Computed values

Cr replacing Zn in CdZn₄Se₅ (R3m, rhombohedral) (site 3a at 0 0 0.8) was studied in r2SCAN with HSE06 band edges (remark: further charges may be stable), where its FWHM at 300 K of the luminescence from electron capture by a centre of charge +1 equals 0.30 eV.